rhombohedral CsCd2BO3Cl2 [R32] | DFT-PBEsol | Debye temperature ΘD from the average sound velocity: 173.1 K